Computed values

* trigonal ScIn2Ga3N6 in P3m1, Ge replacing N (Ge_N) (next to 3 Ga and 1 Sc), 1 in 24: HSE06 calculated E_gap (HOMO-LUMO) 0.000 eV
* cubic Cs2NaAsBr6 in Fm-3m, neutral Br self-interstitial (Br_i), 30-atom cell: HSE06 calculated E_gap (HOMO-LUMO) 1.628 eV, total spin magnetic moment of the cell 1 μ_B, highest spin moment of any atom 0.481 μ_B
* rhombohedral In7P3As4 in R3m, neutral vacant In site (Va_In) (site 4 of 7), 42-atom cell: HSE06 (remark: doubtful: a hybrid seldom loses a moment, so this one has probably kept a false state from its start) calculated E_gap (HOMO-LUMO) 0.000 eV, total spin magnetic moment of the cell 0.000 μ_B, highest spin moment of any atom 0.432 μ_B
* monoclinic In3Ga5As8 in Pm, neutral vacant In site (Va_In) (site 1 of 3), 32-atom cell: MS-PBEl calculated E_gap (HOMO-LUMO) 0.000 eV
* chalcopyrite ZnSnAs2, Ta replacing Zn (Ta_Zn), 10% Ta: SOGGA (remark: doubtful: the moment doesn't fit the electron count, so bands are partly filled on this k-mesh) calculated E_gap (HOMO-LUMO) 0.000 eV
* stannite Cu2ZnGeS4 in I-42m, Ni substituting for Cu, 1 in 10: HSE06 calculated E_gap (HOMO-LUMO) 1.448 eV, total spin magnetic moment of the cell 1 μ_B, highest spin moment of any atom 0.911 μ_B
* rhombohedral BaTl2Cr2O8 in R-3m, neutral vacant O site (Va_O) (2-fold site), 26-atom cell: HSE06 calculated E_gap (HOMO-LUMO) 2.438 eV, total spin magnetic moment of the cell 2 μ_B, highest spin moment of any atom 1.903 μ_B
* pyrite-type ZnO2, In replacing Zn (In_Zn), 1 in 16: r2SCAN+D4 calculated E_gap (HOMO-LUMO) 1.207 eV
* Ge3SiC4 in Cm, P substituting for C (site 3 of 3), 1 in 16: r²SCAN calculated E_gap (HOMO-LUMO) 0.000 eV
* monoclinic In2PSb in Pm, neutral vacant Sb site (Va_Sb) (site 2 of 3), 24-atom cell: HSE06 calculated E_gap (HOMO-LUMO) 0.000 eV
* tetragonal Mg2SiTe4 in I-42m, Sb replacing Te (Sb_Te), 1 in 20: WC calculated E_gap (HOMO-LUMO) 0.498 eV
* trigonal Hf3ZrSSe7 in P3m1, Sb replacing Se (Sb_Se) (site 7 of 7), 1 in 21: HSE06+D3(BJ) calculated E_gap (HOMO-LUMO) 0.000 eV
* cubic ZnTiF6 in Fm-3m, neutral antisite Zn on the Ti sublattice (Zn_Ti), 32-atom cell: PBEsol calculated E_gap (HOMO-LUMO) 0.000 eV
* FeWO4Cl in P4/nmm, neutral Cl interstitial, 28-atom cell: DD-RSH-CAM (remark: not the ground state) calculated E_gap (HOMO-LUMO) 2.998 eV, total spin magnetic moment of the cell 19 μ_B, highest spin moment of any atom 4.362 μ_B
* cubic BP, Pt replacing B (Pt_B), 1 in 27: HSE06 calculated E_gap (HOMO-LUMO) 0.000 eV
* Cu2ZnGeTe4 in I-42m: BEEF-vdW calculated E_gap (HOMO-LUMO) 0.000 eV